Simulation summary

Calculations on an interstitial Li atom in wurtzite zinc(II) oxide (charge +1) with DFT-HSE06 yield an on-site force constant of Li (softest direction) of 4.2 eV/Å², an on-site force constant of Li (intermediate direction) of 6.5 eV/Å² and an on-site force constant of Li (stiffest direction) of 6.5 eV/Å².
With DFT-PBEsol, we obtain for interstitial Li in α-Al2O3 in R-3c (charge +1) an on-site force constant of Li (softest direction) of 5.4 eV/Å², an on-site force constant of Li (intermediate direction) of 5.4 eV/Å² and an on-site force constant of Li (stiffest direction) of 16.8 eV/Å².
Calculations on Li at a substitutional site in diamond-cubic germanium in Fd-3m, No. 227 (charge -1, 2 unpaired electrons) with DFT-HSE06 (remark: rough, as its electronic state depends on the k-points; rough, as an atom is too loosely held to be harmonic) yield an on-site force constant of Li (softest direction) of 3.8 eV/Å², an on-site force constant of Li (intermediate direction) of 3.8 eV/Å² and an on-site force constant of Li (stiffest direction) of 5.7 eV/Å².
With DFT-HSE06, we obtain for substitutional Li on the C site in 3C-silicon carbide in F-43m, No. 216 (charge +3, Li relaxed off the site, like an interstitial beside a vacancy) (remark: from a small supercell, whose images affect the defect strongly) an on-site force constant of Li (softest direction) of 8.9 eV/Å², an on-site force constant of Li (intermediate direction) of 13.1 eV/Å² and an on-site force constant of Li (stiffest direction) of 13.1 eV/Å².
Calculations on an interstitial Li atom in zincblende boron arsenide (charge +1) with DFT-HSE06 yield an on-site force constant of Li (in any direction) of 7.5 eV/Å².
With DFT-PBEsol, we obtain for interstitial Li in wurtzite BeO in P63mc (charge +1) an on-site force constant of Li (softest direction) of 9.6 eV/Å², an on-site force constant of Li (intermediate direction) of 14.2 eV/Å² and an on-site force constant of Li (stiffest direction) of 14.2 eV/Å².
Calculations on an interstitial Li atom in diamond cubic silicon (charge +1) with DFT-PBEsol yield an on-site force constant of Li (in any direction) of 4.0 eV/Å².
With DFT-HSE06, we obtain for Li on Ga's site in wurtzite GaN in P63mc (charge -2) an on-site force constant of Li (softest direction) of 5.3 eV/Å², an on-site force constant of Li (intermediate direction) of 5.9 eV/Å² and an on-site force constant of Li (stiffest direction) of 5.9 eV/Å².
With DFT-r2SCAN, we obtain for substitutional Li on the In site in cubic indium(III) phosphide in F-43m, No. 216 (charge -2) an on-site force constant of Li (in any direction) of 3.7 eV/Å².